{"compound": "low-density a-InGaZnO₄ model with ρ = 5.53 g·cm⁻³", "system": "H atom (neighbours Ga at 1.63 Å (which has 3 O), Zn at 1.76 Å (4 O); nearest O at 2.48 and 2.71 Å) at an O vacancy holding one H (charge +1; as H on metal; the missing O was bonded to 1 Ga and 2 Zn; nearest metals Zn at 2.1 Å, Ga at 2.2 Å, Zn at 2.5 Å, Zn at 3.3 Å and Ga at 3.8 Å)", "method": "DFT-r2SCAN", "remark": "such values missed their lab check, which had only other elements; a learned potential made the glass; includes a lasting rearrangement of the glass", "quadrupole coupling C_Q of ²H [MHz]": 0.077, "field-gradient asymmetry η": 0.26}